bare α-Al2O3(0001), surface Al atom (bonded to 3 O, and to Br of the adsorbate; 0.4 Å above the adsorbate-free surface's top heavy atom; one of 3 alike) beside intact adsorbed TiBr4, coverage 0.73 per nm² | r2SCAN on r2SCAN+rVV10 geometries (remark: partly dissociated, with a bond stretched by over 18%) | Al Bader charge (ground state) 2.45 e | QTAIM charge of Al in the presence of the core hole, including the hole's charge 2.79 e | range of initial-state Al 2p3/2 core-level shifts among like atoms (max − min) 0.10 eV